Computed values

LaMgAg4Al2 (space group R-3m)
functional: r²SCAN
absolute value of the nuclear quadrupole coupling constant of magnesium: 1.26 MHz
highest Mg NQR frequency: 0.377 MHz
principal component of the electric field gradient at the aluminum site: 0.65 ×10²¹ V/m²
quadrupole asymmetry parameter for aluminum: 0.00
absolute value of the nuclear quadrupole coupling constant of aluminum: 2.30 MHz
highest Al NQR frequency: 0.691 MHz

K2Tl3GaBr6 (space group C2/m)
functional: r2SCAN+rVV10
absolute value of the nuclear quadrupole coupling constant of gallium: 2.54 MHz
highest Ga NQR frequency: 1.31 MHz

Cs6SI4 (space group R-3c)
functional: r2SCAN+rVV10
absolute value of the nuclear quadrupole coupling constant of sulfur: 0.116 MHz
highest S NQR frequency: 0.058 MHz

Mn2ScO6 (space group P-31m)
functional: r2SCAN+U
absolute value of the nuclear quadrupole coupling constant of scandium: 5.20 MHz
highest Sc NQR frequency: 1.11 MHz
principal component of the electric field gradient at the oxygen site: -4.73 ×10²¹ V/m²
quadrupole asymmetry parameter for oxygen: 0.35
absolute value of the nuclear quadrupole coupling constant of oxygen: 2.93 MHz
highest O NQR frequency: 0.858 MHz

Sc2HfTiP4 (space group P2/m)
functional: r²SCAN
absolute value of the nuclear quadrupole coupling constant of titanium: 5.16 MHz
highest Ti NQR frequency: 1.09 MHz

SrMgCo2Ge2 (space group P-3m1)
functional: r²SCAN
absolute value of the nuclear quadrupole coupling constant of magnesium: 7.90 MHz
highest Mg NQR frequency: 2.35 MHz
principal component of the electric field gradient at the cobalt site: 3.05 ×10²¹ V/m²
quadrupole asymmetry parameter for cobalt: 0.45
absolute value of the nuclear quadrupole coupling constant of cobalt: 31.0 MHz
highest Co NQR frequency: 6.51 MHz

BaNiTeO6 (space group P312)
functional: r2SCAN+U
absolute value of the nuclear quadrupole coupling constant of nickel: 6.84 MHz
highest Ni NQR frequency: 3.42 MHz
principal component of the electric field gradient at the tellurium site: 3.72 ×10²¹ V/m²
quadrupole asymmetry parameter for tellurium: 0.00
principal component of the electric field gradient at the oxygen site: -12.0 ×10²¹ V/m²
quadrupole asymmetry parameter for oxygen: 0.71

glaserite-type K3NaMo2O8 (space group P-3m1)
functional: r²SCAN
absolute value of the nuclear quadrupole coupling constant of molybdenum: 2.81 MHz
highest Mo NQR frequency: 0.842 MHz